ZnGeAs2(110) (I-42d)/CdS(110) (F-43m) by r2SCAN+rVV10 => W_sep 1.29 J/m2, d_min (film–substrate) 2.34 Å, interface dipole barrier -0.01 eV